In2S [P31m], (10-10) surface, 5.7 Å film | DFT (LDA) (remark: doubtful: it includes the strain energy of another functional's geometry) | γ$_{surf}$ 0.4 J/m²
Co$_2$NiCu [P3m1], (11-20) facet, 6.2 Å thick layer | DFT (PBEsol) | γ$_{surf}$ 2.7 J/m²
Sr$_2$CaAu$_2$ [P4/mbm], (101) facet, 11.8 Å thick layer | DFT (PBEsol) | γ$_{surf}$ 0.7 J/m²
W$_2$Co$_3$Pt$_4$ [C2/m], (100) facet, 12.1 Å thick layer | vdW-DF2 (remark: doubtful: it includes the strain energy of another functional's geometry) | γ$_{surf}$ 2.1 J/m²
Y$_2$Sb [P4/nmm], (100) facet, 11.0 Å thick layer | DFT (r2SCAN) | γ$_{surf}$ 1.0 J/m²
hexagonal Gd$_2$O$_3$, (11-20) facet, 3.7 Å thick layer | DFT (PBEsol) | γ$_{surf}$ 1.2 J/m²
W$_3$Si$_4$ [I4/mmm], (100) facet, 6.3 Å thick layer | hybrid DFT (HSE06) (remark: doubtful: it includes the strain energy of another functional's geometry) | γ$_{surf}$ 3.2 J/m²
HfCrP [P-62m], (10-10) facet, 17.0 Å thick layer | PET-OMat-S (machine-learned potential) | γ$_{surf}$ 2.2 J/m²
MoNiB2 [P21/m], (010) surface, 7.6 Å film | r2SCAN+rVV10 | γ$_{surf}$ 3.6 J/m²
ScPtSn [P6$_3$mc], (11-20) facet, 9.0 Å thick layer | HSE12 (remark: doubtful: it includes the strain energy of another functional's geometry) | γ$_{surf}$ 1.5 J/m²
SrMgZn$_2$ [R-3m], (11-20) facet, 4.6 Å thick layer | hybrid DFT (HSE06) (remark: doubtful: it includes the strain energy of another functional's geometry) | γ$_{surf}$ 0.7 J/m²
BaNi$_2$Ga$_2$ [I4/mmm], (100) facet, 8.3 Å thick layer | r2SCAN+rVV10 | γ$_{surf}$ 1.1 J/m²
K$_2$MoO$_2$S$_2$ [C2/c], (001) facet, 12.3 Å thick layer | DFT (PBEsol) | γ$_{surf}$ 0.1 J/m²
Ba$_3$O$_2$ [I4$_1$md], (110) facet, 8.2 Å thick layer | DFT (r2SCAN) | γ$_{surf}$ 0.3 J/m²
Ta5Mo3 [P4/mmm], (110) surface, 11.4 Å film | EAM (force field) | γ$_{surf}$ 2.1 J/m²
MoPtPdNi [P4mm], (110) facet, 7.7 Å thick layer | DFT (r2SCAN) | γ$_{surf}$ 2.4 J/m²
Mg$_4$Rh$_2$Ag$_3$ [P-3m1], (10-10) facet, 7.7 Å thick layer | DFT (LDA) (remark: doubtful: it includes the strain energy of another functional's geometry) | γ$_{surf}$ 1.8 J/m²
In$_8$Sn [I4/mmm], (110) facet, 6.8 Å thick layer | DFT (PBEsol) | γ$_{surf}$ 0.5 J/m²
BaGa$_4$ [I4/mmm], (100) facet, 6.8 Å thick layer | r2SCAN+SOC | γ$_{surf}$ 0.8 J/m²
MoBiO$_4$ [Pnc2], (010) facet, 5.4 Å thick layer | r2SCAN+SOC | γ$_{surf}$ 0.4 J/m²
Mg$_4$IrPdIn$_2$ [P-6m2], (11-20) facet, 11.5 Å thick layer | HSE12 (remark: doubtful: it includes the strain energy of another functional's geometry) | γ$_{surf}$ 1.1 J/m²
Pt$_5$Ni$_4$Cu [P4/mmm], (110) facet, 7.6 Å thick layer | DFT (PBEsol) | γ$_{surf}$ 2.4 J/m²
TaSiC$_2$ [Cm], (010) facet, 6.5 Å thick layer | HSEsol (remark: doubtful: it includes the strain energy of another functional's geometry) | γ$_{surf}$ 2.1 J/m²
AgCl [R3m], (11-20) facet, 8.4 Å thick layer | WC (remark: doubtful: it includes the strain energy of another functional's geometry) | γ$_{surf}$ 0.0 J/m²
RuSn$_4$ [Ccce], (010) facet, 11.8 Å thick layer | MS0 (remark: doubtful: it includes the strain energy of another functional's geometry) | γ$_{surf}$ 0.7 J/m²
La$_2$Sb [Pnma], (001) facet, 21.0 Å thick layer | WC (remark: doubtful: it includes the strain energy of another functional's geometry) | γ$_{surf}$ 1.0 J/m²
Ag$_3$Cu$_2$Al$_3$ [P3m1], (11-20) facet, 4.3 Å thick layer | DFT (LDA) (remark: doubtful: it includes the strain energy of another functional's geometry) | γ$_{surf}$ 1.5 J/m²
TiIrAl$_2$ [I-4m2], (100) facet, 11.7 Å thick layer | DFT (PBEsol) | γ$_{surf}$ 2.0 J/m²
Au$_5$Ag$_2$Al [Pbam], (100) facet, 5.6 Å thick layer | hybrid DFT (HSE06) (remark: doubtful: it includes the strain energy of another functional's geometry) | γ$_{surf}$ 0.9 J/m²
ScPtIn$_2$ [Cmcm], (001) facet, 3.8 Å thick layer | DFT (r2SCAN) | γ$_{surf}$ 1.3 J/m²
PtBiSb [P2$_1$3], (001) facet, 6.6 Å thick layer | DFT (LDA) (remark: doubtful: it includes the strain energy of another functional's geometry) | γ$_{surf}$ 0.9 J/m²
ZrCoSi [Pnma], (001) facet, 14.1 Å thick layer | PET-OMat-S (machine-learned potential) | γ$_{surf}$ 2.3 J/m²